{"formula": "amorphous InGaZnO4", "case": "In atom (bonded to 5 O; to 4 O without the defect; 3.03 Å from the defect) at an O vacancy holding two H (charge +2; as one H on metal and a hydroxyl; the missing O was bonded to 2 In and 1 Ga; nearest metals Ga at 1.8 Å, In at 2.1 Å, In at 3.0 Å, Ga at 3.7 Å and Ga at 3.7 Å)", "xc": "LAK on r2SCAN geometries", "remark": "such values missed their lab check, which had only other elements; a learned potential made the glass", "quadrupole coupling C_Q of ¹¹⁵In [MHz]": 268}